DFT results

Crystal & Symmetry & Theory & N(E) within ~0.2 eV of E$_F$ [states/eV per atom] \\
\hline
cubic SnAuZr$_6$ & No. 200 & OFR2 & 0.625 \\